DFT results

Calculations on an O atom (bonded to 1 In and 3 Zn at 1.85 to 2.24 Å) in amorphous-phase InGaZnO₄ (defect-free, quenched sample 4) with HSE06 on r²SCAN geometries (remark: such values missed their lab check; a learned potential made the glass) yield a quadrupole coupling C_Q of ¹⁷O of 3.36 MHz.
With r²SCAN + T-matrix, we obtain for a substitutional As impurity at the Al site (AsAl) in sapphire (Al₂O₃) (neutral) (remark: not checked against measurements) a resonant phonon-scattering frequency of 4.8 THz.
With RPBE ΔSCF on r²SCAN+rVV10 geometries, we obtain for a C atom (bonded to 3 H and C; one of 5 alike) of gaseous trimethoxo(pentamethylcyclopentadienyl)titanium (Ti(C5Me5)(OMe)3) (isolated molecule) a core-level C 1s binding energy (from the vacuum level, calibrated to one measured line) of 290.28 eV and a core-level C 1s binding-energy shift (relative to C bonded to 4 H in gaseous CH4) of -0.56 eV.
Calculations on BCl3 adsorbed on a-Si₃N₄ with 4.3 NH₂/nm² and 4.3 NH/nm² (1.16 nm² cell) with HSE06-D3(BJ)//r²SCAN+rVV10 (remark: not checked against measurements; includes a surface proton's move; one patch of a glass that a learned potential made; the slab has a lower form) yield a molecular adsorption energy (negative if bound) of -2.01 eV.